DFT results

Task: estimate the HISS result for the O-site N dopant in low-density a-InGaZnO4 (5.53 g/cc) (O site, original bond lengths Zn–O 1.82 Å, Ga–O 1.90 Å, In–O 2.21 and 2.49 Å) (remark: a learned potential made the glass; not checked against measurements, and a related check on crystals missed; one site in one model).
Answer: transition level below conduction band (+1/-1) 2.07 eV and transition level above valence band (+1/-1) 1.23 eV

Q: What does DD-r2SCAN give for the F–vacancy complex (F_O–V_Zn) in ZnO (lowest-energy structure taken separately for each charge) (remark: not checked against measurements)?
A: The relaxation volume (charge 0) is 4.8 Å³, the slope of the formation energy with tensile biaxial strain in the (001) plane (charge 0) is -58 meV/%, the slope of the formation energy with tensile strain under uniaxial stress along [100] (charge 0, minimum over orientations) is -24 meV/% and the slope of the formation energy with tensile strain under uniaxial stress along [100] (charge 0, maximum over orientations) is -4 meV/%.

Task: estimate the HSE06 hybrid DFT result for amorphous indium gallium zinc oxide (In:Ga:Zn = 3:1:2 in atomic ratio) with interstitial hydrogen (N = 168 atoms, sample 7, EF − E_CBM = 0, with respect to ½H2) (remark: a learned potential made the glass; the activation energy is too high, to judge by measurements).
Answer: lowest formation energy plus long-range migration barrier (charge +1) 0.14 eV

Q: What does B2GP-PLYP-D3(BJ)//ωB97X-D3(BJ) give for the gas-phase dissociative ionization e⁻ + Mo(NCMe)2 → Mo(NCMe) + MeCN⁺ + 2 e⁻ (NCMe: acetonitrile) (remark: not checked against measurements)?
A: The thermochemical threshold energy at 0 K is 12.54 eV.

Task: estimate the HSE06 on r2SCAN geometries result for an O atom (bonded to 1 In, 1 Ga and 2 Zn at 1.86 to 2.25 Å) in amorphous indium gallium zinc oxide with an atomic ratio of In:Ga:Zn = 1:3:2 (non-defective cell, melt-quench realization 7) (remark: such values missed their lab check; a learned potential made the glass).
Answer: quadrupole coupling C_Q of ¹⁷O 3.44 MHz

Q: What does DD-r2SCAN give for an As atom occupying a Hf lattice site in baddeleyite-type HfO2 (overall spin moment 1 μB when the defect charge is 0, 0 μB when it is -1) (remark: one charge is never the lowest (negative U); such values missed their lab check)?
A: The vertical emission energy if radiative (electron capture at charge 0) is 2.96 eV and the vertical photoionization energy (electron release from charge -1) is 5.32 eV.

Task: estimate the r2SCAN ΔSCF on r2SCAN+rVV10 geometries result for a Ru atom (in a molecule with no bond to the surface; bonded to 7 C) of intact adsorbed tricarbonyl(1,3-cyclohexadiene)ruthenium on amorphous SiO2 surface at a coverage of 4.1 OH per nm² (surface concentration Γ = 0.69 nm⁻²) (remark: its lab check passed, but had no case like this; one small patch, and a learned potential made the glass; the surface is metastable, as it has a lower form; its calibration, in a metal, may not carry over; less sure for a transition metal in a compound).
Answer: core-level Ru 3d5/2 binding energy (from the vacuum level of the adsorbate-free surface, calibrated to one measured line) 287.14 eV

Task: estimate the HSE06 hybrid DFT result for O vacancy with added F near the amorphous SiO2/amorphous InGaZnO4 interface (model 2) (z = 2.1 Å into amorphous InGaZnO4, with z = 0 at interface 2) (remark: one site in one model).
Answer: net spin moment (charge state +1) 0.00 μB, length of the F atom's shortest bond, to In (charge state +1) 2.251 Å and intrinsic atomic orbital (IAO) charge of the F atom (charge state +1) -0.60 e